Simulation summary

InGaTe2 (No. 140), pressure: 4 GPa, input structure: I4/mcm by PBE → enthalpy relative to the I222 phase -43.11 meV/atom